DFT results

1. thermal ALD of Mo on Mo(321) using MoOCl4 and N2H4, doses: 10 Pa for 2 s then 100 Pa for 10 s, with 5 s purges: a mean-field microkinetic model on RPBE//rev-vdW-DF2 (worse than guessing on published processes) (remark: this model missed its lab check; every site acts as a step edge in the model; saturation is unsure, as dense layers rebuild the surface; etching; that may be false, as this functional puts deposition too far uphill; etching may be this functional's error) net growth per cycle (GPC) of Mo at 200 °C -1.4 atoms/nm², net growth per cycle (GPC) of Mo at 300 °C -3.8 atoms/nm², net growth per cycle (GPC) of Mo at 400 °C -32000 atoms/nm²